{"compound": "Au3CuSb4", "space_group": "P2/m", "method": "r²SCAN", "mean distance from Sb to its 6 nearest neighbours [Å]": 2.871}